Computed values

## hexagonal gallium(III) nitride, F_N–Mn_Ga center, charge +2, spin 2, about Cs symmetry, nucleus: Ga with 4 N at 1.94 to 1.97 Å, 3.3 Å from the atom with the most spin
DD-PBE0 on HSE06 geometries results
⁶⁹Ga nuclear quadrupole coupling eQV_zz/h: 6.70 MHz
∫(ρ↑ − ρ↓) dV over the atom's Voronoi cell: 0.009 electrons